Task: estimate the DFT-r2SCAN result for an O atom (bonded to 1 In, 2 Ga and 1 Zn; to 1 In and 2 Ga without the defect; 2.95 Å from the defect) at an O vacancy holding one H (charge -1; as H on metal; the missing O was bonded to 2 In and 1 Zn; nearest metals In at 1.6 Å, In at 1.8 Å, Zn at 2.2 Å, Zn at 2.6 Å and In at 3.4 Å) in InGaZnO4 (amorphous, low density, 5.24 g/cm³) (remark: such values missed their lab check; a learned potential made the glass; metals trap two of the electrons, and in HSE06 such forms are almost never as stable as charge +1).
Answer: C_Q(¹⁷O) -3.34 MHz and EFG asymmetry parameter η 0.58

Q: What does PBE0-D3(BJ)/SMD//B3LYP-D4 give for the solution-phase Si-Si bond oxidation of Si(OH)3-SiH3 (Si cluster model, oxidizer: H2O2, solvent: water) (3 additional explicit water molecules, 1 M etchant, stepwise oxidation) (remark: this method missed its lab check)?
A: The activation free energy at 25 °C (largest rise from the reactants or any earlier minimum) is 88.9 kJ mol⁻¹ and the log10 of the per-bond transition state theory rate in s⁻¹ at 25 °C in 1 M etchant is -2.8.

Task: estimate the B2GP-PLYP-D3(BJ)//ωB97X-D3(BJ) result for the gas-phase dissociative ionization e⁻ + AsCl2(NEt2) → AsCl2 + NEt2⁺ (rearranged) + 2 e⁻ (remark: not checked against measurements).
Answer: thermochemical threshold at 0 K 7.66 eV

Q: What does DLPNO-CCSD(T)/CBS//B3LYP-D4 plus ωB97M-V/SMD solvation give for Si–O bond hydrolysis of Si(OH)F2-OH in water (in neat water with 3 additional explicit waters, associative route) (remark: this method missed its lab check; the change with temperature is unreliable; a lower path may exist)?
A: The log10(k_Eyring/s⁻¹) per bond at 80 °C in pure water is 0.0 and the log10(k_Eyring/s⁻¹) per bond at 160 °C in pure water is 0.9.

Task: estimate the DFT (LDA) result for rutile-type TiO2 with 2 substitutional Al on the Ti sublattice and 1 vacancy on the O sublattice per 16-formula-unit cell (lowest-energy configuration found, (110) film strained 50% of the way to the SnO2 lattice, space group Cm, ideal rutile axes with a ≤ b) (remark: not checked against measurements; the rutile cell can't hold a distortion that may lower it; for one orientation of the dopants; the cell is polar, so this may be a frozen ferroelectric's response; undoped rutile TiO2 comes out much too soft; includes local shifts around the defects).
Answer: ionic polarisation using formal charges 18.1 μC/cm²

Q: What does RPBE on r2SCAN+rVV10 geometries give for a shorted capacitor of tetragonal (P4mm) PbZr0.5Ti0.5O3 (001) between SrO-ended SrRuO3(001) electrodes (17 cation planes thick, ending in (Zr,Ti)O2, ordered alloy, cubic perovskite SrRuO3 strained to fit the film, abrupt single-domain model) (remark: not checked against measurements; sensitive to spin; a band edge is near the Fermi level in r2SCAN+rVV10, so carriers may spill into the film)?
A: The out-of-plane electric field in the film (negative when opposite to the polarization) is -5.5 MV/cm.

Task: estimate the ωB97M-V//ωB97X-D3(BJ) result for gaseous TaCl2(OH) (name: dichloro(hydroxo)tantalum) (remark: not checked against measurements; a ground state's spin is unsure; spin-contaminated).
Answer: vertical ionisation energy (VIE) 7.37 eV, ionization energy (adiabatic) 7.26 eV, vertical electron affinity (VEA) 0.55 eV and adiabatic electron affinity 0.88 eV

Task: estimate the a collision-limit estimate on ωB97M-V//PBE0-D3(BJ) result for the gas-phase reaction Zr(NMe2)3(dmp) → Zr(NMe2)3 + dmp (dmp: 3-dimethylaminopropyl) (remark: not checked against measurements).
Answer: log₁₀ of the upper-bound high-pressure-limit rate coefficient in s⁻¹ at 200 °C -16.6, log₁₀ of the upper-bound high-pressure-limit rate coefficient in s⁻¹ at 300 °C -10.0 and log₁₀ of the upper-bound high-pressure-limit rate coefficient in s⁻¹ at 400 °C -5.3

Q: What does HSE06 on r2SCAN+rVV10 geometries give for α-PbO2-structured TiO2 with 2 Gd replacing Ti and 1 vacant O site for every 8 formula units (most stable arrangement identified, cell fully relaxed at 0 GPa) (remark: the same calculation in r2SCAN+rVV10 missed its lab check; the α-PbO2-type cell is probably only metastable; the α-PbO2-type cell is partly reconstructed; these methods wrongly put other TiO2 phases below rutile; the α-PbO2-type cell's phonons weren't tested)?
A: The energy relative to rutile is -92.1 meV per formula unit.

Q: What does ωB97M-V/SMD//B3LYP-D4 give for the aqueous oxidation of the Si-Si bond of Si(OSiH3)2(SiH3)-SiH3 (a cluster model of silicon under its native oxide) by H2O2 (3 additional explicit water molecules, 1 M etchant, stepwise oxidation) (remark: this method missed its lab check)?
A: The E_elec(RC) rel. to isolated reactants is -28.8 kJ mol⁻¹, the ΔE_elec of TS1 (Si–O formation, H transfer) vs. separated reactants is 6.1 kJ mol⁻¹, the electronic energy change on forming the intermediate adduct from the isolated reactants is 4.3 kJ mol⁻¹, the electronic energy of the second transition state relative to the separated reactants (Si-O forms, Si-Si breaks, O-O breaks and H transfer) is 38.4 kJ/mol and the electronic energy change from the isolated reactants to the product complex is -585.4 kJ mol⁻¹.

Q: What does r2SCAN+rVV10 give for a free-standing (111) film of 8 cation layers cut from rhombohedral (R3) HfO2 (indexed on a 5.1 × 5.1 × 5.1 Å cell, bare, faces named by its polarization as cut) (remark: not checked against measurements; the film left that phase as it relaxed, and what it became depends on the search)?
A: The mean bond length of oxygen with 2 cation neighbours on the negatively polarised face is 1.99 Å, the average partial charge (Bader) of O with cation coordination number 2 at the negative polar surface is -1.25 e, the mean bond length of oxygen with 3 cation neighbours on the negatively polarised face is 2.12 Å, the average partial charge (Bader) of O with cation coordination number 3 at the negative polar surface is -1.33 e, the mean bond length of oxygen with 4 cation neighbours on the negatively polarised face is 2.18 Å and the average partial charge (Bader) of O with cation coordination number 4 at the negative polar surface is -1.33 e.

Q: What does ωB97M-V//ωB97X-D3(BJ) give for gaseous BH(OiPr) (name: hydrido(isopropoxo)boron)?
A: The energy of the relaxed cation relative to the cation at the neutral geometry is -1.74 eV.